We ran GGA-PBEsol on neutral antisite Zr on the Co sublattice (site 1 of 5) in monoclinic ZrCo3Si2 [C2/m, No. 12] (36-atom simulation cell) and found that its mean density of states in a window of roughly ±0.4 eV centred on EF is 0.675 states/eV per atom.
When Ca4RhPd3 [P4/mmm] is calculated with rev-vdW-DF2, the mean density of states in a window of roughly ±0.4 eV centred on EF is 0.404 states/eV per atom.
We ran GGA-PBEsol on the (100) surface of NbW4 [C2/m] (13.0 Å film) and found that its surface energy γ is 3.81 J/m2.
When a neutral Pd-site vacancy (site 3 of 4) in tetragonal Nb2PtPd9 [P4/mmm, No. 123] (24-atom simulation cell) is calculated with M11-L, the mean density of states in a window of roughly ±0.4 eV centred on EF is 0.800 states/eV per atom.
We ran HSE on triclinic Ni8PtSi3 [P-1, No. 2] (mid pair) (remark: doubtful: it includes the strain energy of another functional's geometry) and found that its pair interaction energy (negative = attractive) is -0.519 eV.
We ran r²SCAN on a (101)-oriented surface of tetragonal BeCu2I4 [I-42m, No. 121] (21.0 Å thick film) and found that its electron affinity (EA) is 2.49 eV.
When monoclinic Ga3Al2P2As3 [Cm, No. 8] is calculated with r²SCAN+SOC, the calculated widest DOS gap near the Fermi level EF is 1.716 eV and the calculated energy separation between the highest filled and lowest empty states is 1.716 eV.
We ran rVV10 on orthorhombic CdSn7O8 [Amm2, No. 38] and found that its VRH shear modulus G is 14.85 GPa, its polycrystalline Young's modulus (Hill) is 39.28 GPa and its Voigt-Reuss-Hill Poisson ratio ν_VRH is 0.323.
When Bi substituting for Si in KYSiS4 [P21] (1 in 4) is calculated with DD-RSH-CAM (remark: doubtful), the calculated widest DOS gap near the Fermi level EF is 1.888 eV.
We ran r²SCAN on P on the S site in rhombohedral HgCdSTe [R3m, No. 160] (substituted fraction x = 1/7) and found that its substitutional energy is 1.28 eV.
When CsYCdBr6 [P312] is calculated with PET-OMAD-S (machine-learned potential), the volume is 39.4 Å³/atom.
We ran GGA-PBEsol on a (010)-oriented surface of monoclinic Ba2PtAs2 [C2/m, No. 12] (4.3 Å thick film) and found that its calculated minimum direct band gap is 0.436 eV.
We ran HSE on Li on the Cu site in cubic Ca4Cu [Pm-3m, No. 221] (substituted fraction x = 1/8) and found that its mean density of states in a window of roughly ±0.4 eV centred on EF is 0.820 states/eV per atom.
When the (010) surface of NbW2Mo3 [Cmmm] (9.5 Å film) is calculated with r²SCAN, the mean density of states in a window of roughly ±0.2 eV centred on EF is 1.397 states/eV per atom.
When cubic Hg3ZnS4 [P-43m, No. 215] is calculated with r²SCAN0, the calculated widest DOS gap near the Fermi level EF is 1.844 eV and the calculated energy separation between the highest filled and lowest empty states is 1.844 eV.
When a (100)-oriented surface of orthorhombic Si2CSn [Fmm2, No. 42] (5.5 Å thick film) is calculated with HSE, the valence band maximum below the vacuum level is 5.08 eV.
We ran HSE on cubic Be3ZnTe4 [P-43m, No. 215] and found that its calculated widest DOS gap near the Fermi level EF is 2.678 eV and its calculated energy separation between the highest filled and lowest empty states is 2.678 eV.
When a neutral Zn-site vacancy (site 3 of 3) in rhombohedral Cd5Zn3SSe7 [R3m, No. 160] (48-atom simulation cell) is calculated with HSE (remark: doubtful), the calculated widest DOS gap near the Fermi level EF is 1.532 eV.
We ran MS2 on the (100) surface of Hf2N2Se [Immm] (7.1 Å film) and found that its electron affinity (EA) is 2.47 eV.
We ran MS0 on a (110)-oriented surface of tetragonal Nb2Ru3Al [P4/mmm, No. 123] (6.6 Å thick film) and found that its electron work function is 4.61 eV.
When a neutral N-on-C antisite in Mg2Zr4CN [P-3m1] (32-atom cell) is calculated with HSE, the mean density of states in a window of roughly ±0.4 eV centred on EF is 0.425 states/eV per atom.
We ran HLE17 on a (110)-oriented surface of L21 TiNi2Ga (8.2 Å thick film) and found that its mean density of states in a window of roughly ±0.2 eV centred on EF is 0.760 states/eV per atom.
We ran HSE on a neutral O-site vacancy in Zn-kapellasite (H6Cu3ZnO6Cl2) (36-atom supercell, referenced to the pure elements) (remark: doubtful: it includes the strain energy of another functional's geometry) and found that its E_form is 4.09 eV.
We ran HSE on neutral antisite Al on the Zr sublattice (site 2 of 5) in tetragonal ScZr12Al3 [P4/mmm, No. 123] (32-atom simulation cell) and found that its mean density of states in a window of roughly ±0.4 eV centred on EF is 0.731 states/eV per atom.